Simulation summary

LAK with a full core hole on r²SCAN geometries run on InGaZnO4 (amorphous, low density, 5.24 g/cm³), O atom (of a hydroxyl; neighbours Zn at 2.12 Å (which has 4 O), In at 2.25 Å (5 O), In at 2.40 Å (6 O); H at 0.970 Å; 0.97 Å from the defect) at interstitial H (charge +1; as a hydroxyl; nearest metals In at 2.8 Å, Zn at 2.9 Å, In at 3.0 Å, Zn at 3.0 Å and In at 3.1 Å), 1 eV broadening, energy scale calibrated to ZnO's measured peak (remark: such values missed their lab check; a learned potential made the glass; includes a lasting rearrangement of the glass) finished: photon energy at which the O K-edge absorption cross section first reaches 0.25 Mb = 532.88 eV, center of gravity of the O K-edge absorption from 528 to 548 eV = 539.03 eV, O K-edge NEXAFS peak position (1st of 3) = 535.2 eV, O K-edge absorption peak energy (2nd of 3 peaks) = 537.6 eV, position of the 3rd of 3 oxygen K-edge X-ray absorption peaks = 544.0 eV
binary-encounter-Bethe (BEB) theory on Hartree-Fock orbitals with an ωB97M-V threshold run on gaseous AlMe2(NH2), name: amidodimethylaluminium (remark: not checked against measurements) finished: σ_ion (total, electron impact, 70 eV) = 11.9 Å², σ_ion (total, electron impact, 100 eV) = 11.4 Å², σ_ion (total, electron impact, 200 eV) = 8.85 Å², σ_ion (total, electron impact, 500 eV) = 5.09 Å², σ_ion (total, electron impact, 1000 eV) = 3.06 Å²
HSE06 run on O-site vacancy in 5:1 In:Zn amorphous oxide (cation atomic ratio), mean over samples, Fermi level at the conduction band minimum, against ½O2 (remark: a learned potential made the glass; not checked against measurements) finished: formation energy of the most stable site plus percolation barrier for migration, charge +2 = 2.21 eV
RPBE//r²SCAN+rVV10 run on clean ruthenium (0001) surface, reaction MoOF4 → MoOF3* + F*, 1.01 nm² cell (remark: r2SCAN+rVV10 missed its lab check on barriers; a higher saddle may lie on the way) finished: transition-state energy referenced to the reactants at infinite separation = -0.15 eV
r²SCAN on r²SCAN+rVV10 geometries run on freestanding (011)-oriented monoclinic ZrO2 (P21/c) thin film with a thickness of 8 cation layers, with 2 H2O taken up on each face per 38 Å² cell (remark: not checked against measurements; sensitive to the arrangement of H) finished: magnitude of the vacuum-level step across the film = 0.01 eV
transition-state theory on HSE06-D3(BJ)//r²SCAN+rVV10 run on amorphous SiO2 (4.1 OH/nm²), etch step (*O)2SiF2 + H2O(g) → (*O)SiF2(OH) + *OH (H2O breaking the Si-O back bond; once the site has reacted with 1 HF), at a site where one Si atom starts bonded to F at 1.57, F at 1.57, O at 1.61, O at 1.61 Å, 1.45 nm² cell (remark: r2SCAN+rVV10 missed its lab check on barriers; a higher saddle may lie on the way; one patch of a glass that a learned potential made; one site of one small amorphous model; the surface is metastable, as it has a lower form) finished: log10 of the reaction rate per free site (s⁻¹) from the gas at 1 Torr and 250 °C = -6.6, log10 of the reaction rate per free site (s⁻¹) from the gas at 1 Torr and 600 °C = -3.1, common logarithm of the elementary-step rate constant in s⁻¹ at 25 °C, referenced to the adsorbed state = -13.7, common logarithm of the elementary-step rate constant in s⁻¹ at 250 °C, referenced to the adsorbed state = -2.5, common logarithm of the elementary-step rate constant in s⁻¹ at 600 °C, referenced to the adsorbed state = 3.5
r2SCAN run on N on O's site in amorphous In-Ga-Zn oxide (In:Ga:Zn = 5:1:6), charge -1, as a nitride ion, with N bonded to Zn at 1.93 Å, Zn at 1.97 Å, In at 2.04 Å, In at 2.09 Å (remark: a learned potential made the glass) finished: ω_max of the defect (harmonic, host fixed) = 710 1/cm, net atomic charge of that N from Bader analysis = -1.49 e
PBEsol on HSE06 geometries run on SiO2 with an underlying Si3N4 layer, O vacancy (charge 0; 0.4 Å into the amorphous Si3N4 from the interface; nearest its centre are Si at 1.3 Å, Si at 1.4 Å and O at 2.3 Å) in a stack (remark: atoms' shifts narrowly missed their lab check; one small model of the interface) finished: initial-state N 1s BE shift due to the defect for the atom with the lower of 2 distinct values 2.7 Å from its center = 0.00 eV, defect-induced N 1s core-level binding energy shift (initial-state approximation, single atom at 2.7 Å from the defect centre, higher-valued of 2 groups there) = 0.13 eV, defect-induced N 1s core-level binding-energy shift without final-state effects, for an individual atom 2.9 Å from the defect centre = 0.04 eV, defect-induced O 1s core-level binding-energy shift without final-state effects, for an individual atom 3.0 Å from the defect centre = 0.07 eV, defect-induced N 1s core-level binding-energy shift without final-state effects, for an individual atom 3.0 Å from the defect centre = 0.06 eV, initial-state Si 2p BE shift due to the defect for the atom with the lower of 2 distinct values 3.2 Å from its center = -0.06 eV
ωB97M-V//r²SCAN+rVV10 run on H2O2 on 1 ML H-capped 4H-SiC(0001) (one H atop each top Si), coverage 1.02 per nm², reacted: split into OH (with H from the surface, on Si) and OH2 (unbound), 1 O-O and 1 O-H bonds opened and 1 O-H bond formed (remark: not checked against measurements; other products may be lower) finished: reactive adsorption energy E_ads vs. gas-phase adsorbate (more negative = stronger binding) = -5.01 eV
rev-vdW-DF2 run on SiH3 surface species on an WSi2(112) slab (tetragonal, Si-terminated) (remark: some starts fell apart, so it may be short-lived) finished: adsorbate net charge from Bader charge analysis = 0.06 e, Δφ on adsorption at 1.24 nm² per adsorbate = 0.01 eV, highest harmonic vibrational frequency of the adsorbate = 2144 1/cm
r2SCAN run on C impurity at the coincidence interface of (110)-oriented Mo and (0001)-oriented Ti, one solute atom per 1.05 nm², matched at 15:14 surface cells, rotated by 0.4°, Ti strained by 1.4% and -0.6% (remark: not checked against measurements; an idealized interface, with no sites tried inside the Ti; the partner has distorted; the host has moments that may be an artifact) finished: free-surface segregation energy from an interstitial site in bulk Mo (negative if bound) (solute on the Ti fracture surface) = -2.08 eV
HSE06-D3//r²SCAN+rVV10 run on Ru(EtCp)2 adsorbed on fluorinated α-Al2O3(0001), with 15.3 bridging F per nm², coverage 0.73 per nm², intact (remark: not checked against measurements) finished: E_ads (negative for stable adsorption) = -0.79 eV
rev-vdW-DF2 run on the reaction AlH(CH3)F* → AlH(CH3)* + F* on Al/Ir-terminated IrAl(110) (remark: this method missed its lab check; a bond is so stretched that an adsorbate may be little more than its pieces; the saddle has no imaginary mode on a rigid slab) finished: forward barrier Ea,fwd, referenced to the adsorbed reactant = 1.08 eV
ωB97M-V/SMD//B3LYP-D4 run on Ge–Si bond cleavage in Ge(SiH3)(OH)2-SiH3 (a cluster model of SiGe) by aqueous F⁻ in the presence of NH4⁺, 3 further explicit waters, etchant at 1 mol/L, its parts already together, associative path (remark: this method missed its lab check) finished: ΔE_elec of the reactant complex vs. separated reactants = -52.3 kJ mol⁻¹, relative electronic energy of TS1 (Ge–F bond forming, separated reactants = 0) = -25.3 kJ mol⁻¹, electronic energy of the first intermediate (adduct) relative to the separated reactants = -39.5 kJ mol⁻¹, electronic energy ΔE of the second TS (rupture of the Ge–Si bond) measured from the separated reactants = 58.3 kJ mol⁻¹, electronic energy of the bond-cleaved second intermediate (new substituent at the center) measured from the reactants at infinite separation = 59.4 kJ mol⁻¹, E_rel of TS3 (2 H transfers, electronic energy, zero at isolated reactants) = 90.3 kJ mol⁻¹
r2SCAN run on bixbyite In2O3 [Ia-3], C on O's site next to interstitial H, charge -1 (remark: such values missed their lab check) finished: O 1s binding energy shift relative to defect-free bulk in the initial-state approximation (single atom 2.5 Å from the defect centre) = -0.54 eV, O 1s binding energy shift relative to defect-free bulk in the initial-state approximation (single atom 2.8 Å from the defect centre) = -0.72 eV, average change in oxygen 1s binding energy from its perfect-crystal value for 2 atoms 2.9 Å from the defect center (initial-state approximation) = -0.47 eV, O 1s binding energy shift from the defect-free crystal in the initial-state approximation, for one atom 3.4 Å from the defect centre (lower value of 2 site types at this distance) = -0.58 eV, O 1s BE(defective) − BE(pristine), initial state only, 2-atom mean for the higher-valued of 2 kinds of site at 3.4 Å from the defect centre = -0.49 eV
ωB97M-V//ωB97X-D3(BJ) run on gaseous MnMe(CO), name: carbonyl(methyl)manganese (remark: a structure keeps a stray imaginary mode; spin-contaminated) finished: energy change of the anion on relaxation from the neutral geometry = -0.02 eV
HISS run on Si, In at a substitutional site, net spin 1 μB at charge 0 and 0 μB at charge -1 (remark: such barriers missed their lab check, and real ones can be far lower) finished: classical electron trapping barrier from configuration-coordinate potential energy curves, defect charge 0 before capture = 1.33 eV
rev-vdW-DF2 run on CH-precovered Rh(111) (4.0 CH per nm²) with adsorbed CH2CH, 1.01 nm² cell finished: shortest C-Rh distance (adsorbate C, surface Rh) = 2.06 Å, d_C–H of the adsorbed species = 1.10 Å, intra-adsorbate C–C bond length = 1.46 Å
r²SCAN+rVV10 run on magnesium–hafnium pair on the aluminum sublattice at the 180-degree (10-10) domain wall in wurtzite-type AlN, the zigzag inversion boundary IDB*, charge 0, defect at (0.333, 0.667, 0) and (-0.333, 0.333, -0.5) of the non-polar parent's cell, one defect per 93 Å² of wall, wall moving held flat (remark: not checked against measurements) finished: overall barrier to wall passage through the defect, lower-barrier direction = 3.156 eV, largest overall uphill energy for the domain wall to get past the defect, harder of the two directions = 3.246 eV, intrinsic domain-wall motion barrier (no defect) for the same wall area = 3.109 eV
transition-state theory on ωB97M-V//r²SCAN+rVV10 run on amorphous Ta2O5 with 4.7 OH per nm², tricarbonyl(trimethylenemethane)ruthenium adsorbed on a full inhibitor layer of trimethoxy(propyl)silane (bound by Si(nPr)(OMe)3 + H* → SiC5H13O2* + CH4O; 1.6 per nm²), 1.27 nm² cell (remark: not checked against measurements; one patch of a glass that a learned potential made; the slab has a lower form; with estimated vibrations) finished: Arrhenius desorption activation energy of the intact molecule at 250 °C = 0.61 eV, lg(k_des/s⁻¹), molecular desorption, T = 150 °C = 10.3, lg(k_des/s⁻¹), molecular desorption, T = 250 °C = 11.7, lg(k_des/s⁻¹), molecular desorption, T = 350 °C = 12.6
HSE06 run on β-Si3N4, Ge replacing N, on the N site with 3 Si neighbours at a mean 1.73 Å, net spin 1 μB at charge 0 and 0 μB at charge -1, in a metastable form at charge -1 (remark: one charge is never the lowest (negative U)) finished: ΔQ in the one-dimensional configuration coordinate diagram (0/-1) = 0.96 amu^½ Å, maximum ionic displacement between the 0 and -1 charge states = 0.14 Å
r²SCAN-D4//PBE0-D3(BJ) run on gas-phase reaction NbOBr3 → NbOBr2 + Br (remark: not checked against measurements) finished: bond-breaking enthalpy at 298 K = 383.2 kJ mol⁻¹
harmonic transition-state theory on RPBE//rev-vdW-DF2 run on the reaction Mo(N(CH3)2)* → Mo(CH3NCH2)* + H* on Mo(111) (remark: the barrier may be too low, as DFT didn't follow the whole path) finished: log10 of the forward rate constant in s⁻¹ at 200 °C = 7.4, log10 of the forward rate constant in s⁻¹ at 300 °C = 8.3, log10 of the forward rate constant in s⁻¹ at 400 °C = 9.0, log10 of the site-normalized backward rate constant in s⁻¹ at unit coverages, 300 °C = 8.8
PBEsol + non-self-consistent spin-orbit coupling on rescaled r²SCAN geometries run on Ta [Im-3m], free-standing 1.87 nm thick (110) film, 8 atomic layers, 300 K, current along [1-1-1] (remark: not checked against measurements) finished: ballistic conductance per unit width at E − EF = -0.2 eV = 35.2 G₀/nm, ballistic conductance per unit width at E − EF = -0.1 eV = 34.1 G₀/nm, ballistic conductance per unit width at E − EF = +0.1 eV = 31.7 G₀/nm, ballistic conductance per unit width at E − EF = +0.2 eV = 29.9 G₀/nm
ωB97M-V/C-PCM//B3LYP-D4 with no outer waters and a literature proton hydration energy run on H⁺ release from aqueous [VO(C6H5O2)(OH)(H2O)2]⁺ with elimination of H2O to form dissolved [VO(C6H5O2)(OH)2], ligand, in any protonation state: catecholate (remark: the same calculation in ωB97M-V/SMD missed its lab check) finished: −log Ka at 25 °C = -10.8
r²SCAN with HSE06 band edges run on hexagonal La2O3 [P-3m1], interstitial N (remark: a lower state may be missing) finished: E_ZPL (electron capture, initial charge 0) = 2.82 eV, relaxation energy E_rel (electron capture, initial charge 0) = 1.21 eV, mean phonon energy Eph for capture of an electron by the 0 charge state = 82 meV, classical electron capture barrier ΔEb (initial charge 0) = 0.54 eV, emission FWHM at 300 K for electron capture in charge state 0 = 0.77 eV
ωB97X-D3(BJ) run on product complex of the gas-phase reaction SiCl3(CH2CH2CH3) + Si(NH2)4 → Si(NH2)3(NHSiCl2(CH2CH2CH3)) + HCl, singlet; second reactant: a molecular model of an amino group; surface modeled: silicon nitride finished: r(H–Cl) for the bond made in the reaction = 1.39 Å, Mayer bond order (MBO) of the H–Cl bond created during the reaction = 0.78
r²SCAN-D4//ωB97X-D3(BJ) run on gas-phase ion-pair formation e⁻ + YCl2(OEt) → YCl2⁻ + OEt⁺ (rearranged) + e⁻ (remark: not checked against measurements) finished: thermochemical onset at 0 K = 10.09 eV
r²SCAN ΔSCF run on amorphous indium zinc oxide with an atomic In:Zn ratio of 1:1, random atom, defect-free (remark: not checked against measurements; a learned potential made the glass) finished: mean In 3d binding energy of 8 sites minus that of all In atoms in the defect-free film = 0.18 eV, ΔBE(In 3d) relative to the In mean in the defect-free film (min of 8 sites) = -0.24 eV, In 3d BE shift vs. the defect-free film's In mean (highest of 8 sites) = 0.62 eV, 1σ scatter in ΔEB(In 3d) over 8 sites = 0.30 eV, In 3d core-level shift (CLS) averaged over the 3 sites with 5 O as bonded neighbours and referenced to the mean In binding energy in the defect-free film = 0.13 eV, In 3d core-level shift (CLS) averaged over the 5 sites with 6 O as bonded neighbours and referenced to the mean In binding energy in the defect-free film = 0.21 eV
r²SCAN on r²SCAN+rVV10 geometries run on H-free amorphous silicon oxycarbide with 9 at.% C (Si42C10O64 model), one H2 molecule (remark: not checked against measurements; the glass is a bond-switching model) finished: incorporation energy at the lowest-energy site (relative to the isolated gas species, negative if bound, median of 5 supercells) = -0.04 eV
r2SCAN run on baddeleyite-type HfO2, complex of Nb replacing Hf and a vacant O site, on the O site with 3 Hf neighbours at a mean 2.08 Å, net spin 1 μB at charge +2 and 0 μB at charge +1 (remark: such values missed their lab check) finished: emission FWHM at 0 K for electron capture in charge state +2 = 0.45 eV
r2SCAN run on pristine Cu-terminated (20-1) surface of C2/m CuAl, cut with its top layer 0.84 Å above the next (Al) layer, primitive surface cell, cell with β = 125° (remark: not checked against measurements) finished: probability of electron reflection into another band = 0.36